First-principles data

Compound & Space group & Case & Method & Result \\
\hline
BiLi2NbO6 & R3, #146 & (0001)-plane biaxial strain: +2.4% & DFT-PBE & a-axis lattice constant 5.534 angstrom; unit-cell parameter c 14.51 angstrom; density 5.332 g/cm3; average nearest-neighbor distance 2.051 angstrom; shortest Li–neighbor distance in the first coordination shell 2.181 angstrom; d_max from Li to its first coordination shell 2.367 angstrom \\
CaCrLu2O6 & R-3, #148 & same cell size and shape as CaLa2CrO6 & DFT-PBEsol & average nearest-neighbor distance 2.040 angstrom; avg. NN distance at the Lu site (6 neighbors) 2.263 angstrom \\